First-principles data

Task: estimate the HSE06 result for W at the Sb position (W_Sb) in monoclinic BiSbTe3 (P2/m) (an ordered alloy, with the pure elements as reservoirs) (remark: an unsure finite-size correction; a hybrid suits this metal reservoir poorly; not checked against measurements).
Answer: formation energy ΔE_f with the Fermi level at the center of the bandgap 1.34 eV, stable charge state q at midgap E_F 0.00 e, defect formation energy at the valence band maximum (q = +1) 1.32 eV and defect formation energy at the valence band maximum (q = 0) 1.34 eV

Task: estimate the HSE06 result for Bi at the In position (Bi_In) in c-indium oxide (charge +1, spin 1/2, on the In site with 6 O at a mean 2.19 Å, about C2 symmetry, nucleus: In with 6 O at 2.11 to 2.26 Å, 3.44 Å from the atom with the most spin, mean of 2 alike) (remark: the isotropic part lacks core polarization).
Answer: A(¹¹⁵In) principal value (smallest in magnitude) -14.4 MHz, intermediate-magnitude principal value of the ¹¹⁵In hyperfine tensor -14.9 MHz and A(¹¹⁵In) principal value (largest in magnitude) -15.8 MHz

Task: estimate the transition-state theory on ωB97M-V//r²SCAN+rVV10 result for the ligand transfer O* + SiF4 → O-SiF3* + F*, which hands F to a top Hf atom (originally bonded to 6 O) on uncovered monoclinic HfO2 (-111) (1.31 nm² cell) (remark: not checked against measurements; a higher saddle may lie on the way; the saddle covers only a later part of the step).
Answer: lg(k/s⁻¹) at 150 °C, reactant already adsorbed 11.6, lg(k/s⁻¹) at 250 °C, reactant already adsorbed 11.9 and lg(k/s⁻¹) at 350 °C, reactant already adsorbed 12.1

Task: estimate the r²SCAN result for an In atom (bonded to 5 O; to 6 O without the defect; 2.17 Å from the defect) at an O vacancy (charge +2; the missing O was bonded to 2 In and 1 Zn; nearest metals In at 2.2 Å, In at 2.3 Å, Zn at 2.5 Å, Zn at 2.9 Å and Ga at 3.5 Å) in In-Ga-Zn oxide (amorphous, 2:1:2 metal atomic ratio) (remark: such values missed their lab check, which had only other elements; a learned potential made the glass).
Answer: ¹¹⁵In nuclear quadrupole coupling constant (C_Q) 224 MHz and quadrupolar asymmetry parameter η_Q 0.34

Task: estimate the r²SCAN+rVV10//rev-vdW-DF2 result for nitrogen loss from adsorbed HfNCl (HfNCl* → HfCl* + N*) on the Hf/N-terminated HfN(100) slab (remark: the same calculation in rev-vdW-DF2 missed its lab check).
Answer: reaction barrier measured from the adsorbed reactant 3.39 eV

Q: What does ωB97M-V/SMD//B3LYP-D4 give for the third transition state in the aqueous cleavage of the Si-Si bond of Si(OH)2-Si on an edge of a ten-atom cage cut from silicon and capped with H, as on a (100) face (a cluster model of silicon) by HF2⁻ with NH4⁺ (3 further explicit waters, etchant at 1 mol/L, its parts already together, associative path; at this point: 3 H transfers)?
A: The IAO net charge q(Si) of the central atom is 1.61 e and the IAO partial charge of the leaving silicon atom is -0.23 e.

Q: What does rev-vdW-DF2 give for the dissociation of adsorbed MoO2I2 into adsorbed MoO2I and I on CO-precovered Mo(110) (10.7 CO per nm²) (1.12 nm² cell) (remark: the barrier may be too high, as the path starts above the reactants' lowest state; the saddle has no imaginary mode on a rigid slab; the layer rearranges into a higher form than its reference, and a lower one may exist)?
A: The d_TS(Mo-I), breaking bond is 3.56 Å, the net Bader charge of the adsorbate at the transition state is -0.78 e and the zero-point energy correction to the forward activation energy is 0.00 eV.

Q: What does transition-state theory on RPBE with r²SCAN+rVV10's prefactor give for a single Pd adatom at a square-microfacet (A-type) step on the Au(111) surface (remark: the same calculation in r2SCAN+rVV10 missed its lab check on barriers; only a scale, as the barrier is under 3 kT)?
A: The k_terrace per path for hopping (T = 400 °C) is 1.4e+11 s⁻¹.

Task: estimate the LAK ΔSCF on r²SCAN geometries result for an In atom (with a share of the trapped electrons; neighbours O at 2.18, 2.22, 2.37, 2.38 and 2.52 Å; nearest metal Ga at 2.72 Å; 3.42 Å from the defect) at an O vacancy holding one H (charge -1; as H on metal; the missing O was bonded to 2 In and 1 Ga; nearest metals Ga at 1.9 Å, In at 2.1 Å, In at 2.3 Å, In at 3.2 Å and Ga at 3.3 Å) in amorphous ternary oxide containing indium and gallium in a mole ratio of 2 to 1 (remark: not checked against measurements; a learned potential made the glass; metals trap two of the electrons, and in HSE06 such forms are almost never as stable as charge +1; without the cell's charged background, about 0.2 eV higher per unit of positive charge).
Answer: indium 3d core-level binding energy minus its mean value in the film without defects -0.22 eV

Task: estimate the rev-vdW-DF2 result for the H2 adsorbate on a tetragonal WSi2(112) slab with Si termination and a pre-existing Cl adlayer of 8.0 atoms nm⁻² (1.24 nm² cell) (remark: the surface itself rearranges; the layer has a lower arrangement that the search missed; may include a further rebuilding of the surface).
Answer: net Bader charge of the adsorbate 0.00 e, work function change upon adsorption, ΔΦ -0.04 eV and highest unscaled harmonic adsorbate frequency ω_max 4286 1/cm

Task: estimate the B3LYP-D4/C-PCM result for the aqueous oxidation of the Ge-Si bond of GeH(SiH3)2-SiH3 (a cluster model of SiGe) by H2O2 with HF (3 further explicit waters, etchant at 1 mol/L, its parts already together, multistep oxidation) (remark: this method missed its lab check; ωB97M-V's barriers for Ge and SiGe are far above those from measured etch rates).
Answer: increase in Gibbs energy at 25 °C across the pair of points setting the barrier in ωB97M-V 121.9 kJ mol⁻¹

Task: estimate the HSE06 result for Mg on Al's site next to Zr on Al's site in alpha-Al2O3 (R-3c) (charge -1, spin 1/2, about C1 symmetry, nucleus: Zr with 6 O at 1.97 to 2.21 Å, part of the defect and with the most spin).
Answer: net spin within the atom's Voronoi cell 0.702 electrons, N_s↑ − N_s↓ in the atom's PAW sphere 0.061 electrons, local p-channel spin population (PAW-sphere projection) -0.002 electrons, N_d↑ − N_d↓ in the atom's PAW sphere 0.556 electrons and f component of the site's PAW-sphere spin magnetisation 0.001 electrons

Task: estimate the PBEsol on HSE06 geometries result for Be on B's site next to Be on B's site in h-BN (P63/mmc) (at the measured lattice, charge 0, spin 1, about C1 symmetry, nucleus: N with 2 B at 1.42 to 1.43 Å and 1 Be at 1.60 Å, 2.54 Å from the atom with the most spin).
Answer: isotropic hyperfine parameter A_iso of ¹⁴N 7.85 MHz, axial part b of the ¹⁴N hyperfine interaction (A∥ = a_iso + 2b) 4.94 MHz, ¹⁴N nuclear quadrupole coupling constant -1.35 MHz and net spin within the atom's Voronoi cell 0.193 electrons

Task: estimate the LAK on r²SCAN geometries result for an O atom (bonded to 1 Ga and 2 Zn; 3.35 Å from the defect) at interstitial H (charge -1; as H on metal; nearest metals Zn at 1.6 Å, Ga at 1.8 Å, Zn at 2.9 Å, Ga at 3.0 Å and Ga at 3.3 Å) in In-Ga-Zn oxide (amorphous, 1:1:2 metal atomic ratio) (remark: such values missed their lab check; a learned potential made the glass; usually not the lowest form at this charge; includes a lasting rearrangement of the glass).
Answer: C_Q(¹⁷O) -3.47 MHz

Q: What does PBEsol give for Cu diffusion in the Σ9 symmetric tilt grain boundary of fcc Rh with (221) boundary plane and [1-10] tilt axis (remark: the same calculation in r2SCAN missed its lab check)?
A: The E_m of the Cu–vacancy complex on Rh sites, ∥ [1-10] is 0.90 eV, the E_m of the Cu–vacancy complex on Rh sites, ∥ [11-4] is 0.90 eV, the migration activation energy E_m of interstitial(cy) Cu parallel to [1-10] is 0.95 eV and the migration activation energy E_m of interstitial(cy) Cu parallel to [11-4] is 2.10 eV.

Task: estimate the r²SCAN result for an ordered alloy with In substituting for 1 of 16 W atoms in tungsten (W) (Im-3m) (neutral W15In cell of symmetry Pm-3m, in tension along [100], other stresses relaxed).
Answer: true stress at 15% tensile strain 24.3 GPa, true stress at 17.5% tensile strain 24.5 GPa, true stress at 18.1% tensile strain 24.5 GPa, true stress at 18.8% tensile strain 24.3 GPa, true stress at 19.4% tensile strain 23.7 GPa and true stress at 20% tensile strain 22.4 GPa

Task: estimate the PBEsol on HSE06 geometries result for a Zn interstitial (Zn_i) in germanium-I (at the measured lattice, charge +1, spin 1/2, about Td symmetry, nucleus: Ge with 4 Ge at 2.44 to 2.45 Å, 8.5 Å from the atom with the most spin, mean of 12 alike) (remark: probably depends on the cell's size; the isotropic part lacks core polarization).
Answer: isotropic hyperfine coupling A_iso of the ⁷³Ge nucleus -2.41 MHz and ⁷³Ge dipolar hyperfine constant T (A∥ = a_iso + 2T) -0.08 MHz

Task: estimate the transition-state theory on r²SCAN+rVV10 result for the etch step (*N)SiF3 + PF3(g) → *N(PF2) + SiF4(g) (PF3 breaking the last Si-N back bond; once the site has reacted with 2 HF) on β-Si3N4(0001) with 6.0 NH2 and 6.0 NH per nm² (1.50 nm² cell) (remark: this method missed its lab check on barriers).
Answer: log10 of the reaction rate per free site in s⁻¹ from the gas phase at 1 Torr and 25 °C -26.3, log10 of the reaction rate per free site in s⁻¹ from the gas phase at 1 Torr and 250 °C -14.8, log10 of the reaction rate per free site in s⁻¹ from the gas phase at 1 Torr and 600 °C -8.5, log10 of the rate constant in s⁻¹ for passage from the adsorbed state through the TS at 25 °C -20.9, log10 of the rate constant in s⁻¹ for passage from the adsorbed state through the TS at 250 °C -7.2 and log10 of the rate constant in s⁻¹ for passage from the adsorbed state through the TS at 600 °C 0.1

Task: estimate the RPBE//r²SCAN+rVV10 result for the ligand transfer F* + Ga(NMe2)3 → NMe2* + GaF(NMe2)2, which hands NMe2 to a top Li atom (originally bonded to 5 F) on LiF(100) (1.18 nm² cell) (remark: not checked against measurements).
Answer: pre-reaction adsorption energy, negative for a bound state 0.61 eV and ΔE (separated reactants → separated products, most stable surface structure found) 2.25 eV

Task: estimate the r²SCAN+rVV10 result for the reaction C-C + HBr → C-Br + H-C of one molecule with one C-C bond in amorphous C96H54 (a-C:H, [H] = 36 at.%) (at one 1.58 Å bond picked for a low transition state, with the attacked C bonded to 4 C, and the leaving C to 1 H and 2 C at angles of 110° and 125° to the bond) (remark: this method missed its lab check on reaction energies; the glass is a bond-switching model).
Answer: reaction energy ΔE referenced to the isolated molecule and the bare glass, negative if favorable 0.20 eV

Q: What does RPBE on rescaled r²SCAN geometries give for an excess nitrogen atom in a-Ta4N (in one cell, at the highest saddle of the easiest endless path, with nearby atoms Ta 1.96, Ta 2.00, Ta 2.20, Ta 2.26, Ta 2.31 Å away, without zero-point energy) (remark: not checked against measurements; exchange with the host's own atoms wasn't searched, and may be easier; for H in metallic glasses such barriers are mostly above the measured ones; a learned potential made the glass)?
A: The per-atom activation energy of the permeation coefficient with N2 gas as the reference state is -0.42 eV and the activation energy for diffusion is 1.69 eV.

Task: estimate the r²SCAN result for interstitial F atom in a symmetric Ru(0001)/amorphous HfO2/Ru(0001) structure (7.4 Å from the electrode's outer plane at interface 1, in the amorphous HfO2, 10.5×10¹³ per cm²) (remark: one site in one model; includes another atom's leaving its site).
Answer: Bader charge transfer from defect to electrode, in electrons gained by the electrode -0.59, Bader charge on F -0.80 e and minimum bond length at the F atom (F–Hf bond) 2.120 Å

Q: What does rev-vdW-DF2 give for an ordered monolayer of the alcohol C4H10O (R-OH → RO* + H*, R = butyl, H* on a surface anion) on bare tetragonal SrTiO3(001), TiO2-ended (remark: not checked against measurements; a small difference, which magnifies errors; at one density or more, protons moved, so the layer isn't quite the equation's product)?
A: The differential reaction energy per molecule from 3.30 to 4.95 molecules/nm² (negative = favorable) is -1.3 eV.

Q: What does r²SCAN+rVV10 with HSE06 band edges give for an O interstitial (O_i) in triclinic Ge4Se3S (P-1) (an ordered alloy, with the pure elements as reservoirs) (remark: a lower state may be missing; not checked against measurements)?
A: The formation energy ΔE_f with the Fermi level at the center of the bandgap is -1.49 eV and the stable charge state q at midgap E_F is 0.00 e.

Task: estimate the HSE06 result for Se on Si's site next to interstitial F in diamond cubic Si (Fd-3m) (in its lowest form at each charge) (remark: it may have changed its form; a charge isn't stable at this strain).
Answer: defect level (+1/0) above E_v with -2% biaxial strain in the (001) plane, in the energetically preferred orientation 0.923 eV, defect level (+1/0) above E_v with +2% biaxial strain in the (001) plane, in the energetically preferred orientation 0.875 eV and ε(+1/0) − E_VBM for the lowest-energy orientation under [110] uniaxial stress at +1% strain 1.052 eV

Q: What does transition-state theory with Eckart tunneling on CCSD(T)//ωB97X-D3(BJ) give for the gas-phase ligand exchange HfH(CH3O)3 + AlH3 → HfH2(CH3O)2 + AlH2(CH3O) (remark: not checked against measurements; in ωB97M-V at 300 °C it's limited by the products' separation, so only an upper bound; overstated, as the saddle lies below the reactants; the pair may be trapped as a complex; its basis overbinds saddles with such heavy atoms, so the barrier is probably too low)?
A: The log₁₀ of the second-order rate constant (cm³ molecule⁻¹ s⁻¹) in the infinite-pressure limit at 100 °C is -14.8, the log₁₀ of the second-order rate constant (cm³ molecule⁻¹ s⁻¹) in the infinite-pressure limit at 200 °C is -13.1, the log₁₀ of the second-order rate constant (cm³ molecule⁻¹ s⁻¹) in the infinite-pressure limit at 300 °C is -12.0 and the log₁₀ of the second-order rate constant (cm³ molecule⁻¹ s⁻¹) in the infinite-pressure limit at 400 °C is -11.2.

Task: estimate the HSE06+D3(BJ)//r²SCAN+rVV10 result for the Mg_6 cluster supported on bare rutile TiO2(110) (unreacted with the surface) (remark: the same calculation in r2SCAN+rVV10 missed its lab check; a larger cell may hold a lower, longer shape; rests on an intact structure that is metastable against reacting with the surface; the program warned about an electronic state; depends on the slab's thickness).
Answer: total energy difference, heaped or upright configuration minus flat-lying configuration -0.06 eV

Task: estimate the r²SCAN result for a free-standing 2.96 nm thick (111) film of Ta (Im-3m) (31 atomic layers, 300 K, current along [1-21]) (remark: not checked against measurements; magnetic here, unlike the bulk, perhaps spuriously; functionals differ widely on its moments).
Answer: ballistic conductance per unit width 28.9 G₀/nm, ballistic conductance per unit area 0.757 ×10¹⁵ S/m², conductance per unit cross section relative to bulk in the ballistic limit 0.441, conductivity relative to bulk at the same constant relaxation time 0.239 and proportion of the ballistic conductance G_bal in the spin channel with the higher transmission 50 %

Q: What does RPBE at r²SCAN's lattice give for a H interstitial neighboring a H interstitial (H_i–H_i) in zinc-blende indium phosphide (F-43m) (charge 0, D2d symmetry, local vibrational mode: the highest of 3, mainly a stretch of H-H)?
A: The ω_harm (64-site cell, 1 k-point) is 4096 1/cm.

Q: What does r²SCAN+rVV10 give for the reaction W-O + HCl → W-Cl + H-O of one molecule with one W-O bond in amorphous WO3 (at one 1.93 Å bond picked as typical, with the attacked W bonded to 6 O, and the leaving O to 2 W at an angle of 109° to the bond) (remark: not checked against measurements; a learned potential made the glass; its cells are open ones, with large voids; the search is unsure in glasses with a metal)?
A: The initial-state energy (molecule next to the bond) referenced to the free gas and the bare glass is -0.46 eV.

Q: What does r²SCAN give for an O atom (bonded to 3 In; to 2 In and 1 Ga without the defect; 2.26 Å from the defect) at interstitial H (charge -1; as H on metal; nearest metals Ga at 1.5 Å, In at 2.3 Å, Ga at 3.4 Å, Ga at 3.7 Å and Zn at 3.8 Å) in In-Ga-Zn oxide (amorphous, 3:2:1 metal atomic ratio) (remark: such values missed their lab check; a learned potential made the glass; usually not the lowest form at this charge; includes a lasting rearrangement of the glass)?
A: The C_Q(¹⁷O) is 5.65 MHz and the quadrupolar asymmetry parameter η_Q is 0.55.

Q: What does HISS give for O vacancy with 2 added H atoms near the amorphous HfO2/amorphous SiO2 interface (1.5 Å into the amorphous SiO2 from interface 1) (remark: one site in one model; not checked against measurements)?
A: The E_bind(2 H) referenced to free atoms, positive for binding, q = +2 for both initial and final states is 5.24 eV, the E_bind(2 H) referenced to free atoms, positive for binding, q = +1 for both initial and final states is 4.82 eV and the E_b relative to 2 free H atoms (positive if bound), E_F at midgap of a-HfO2 is 5.24 eV.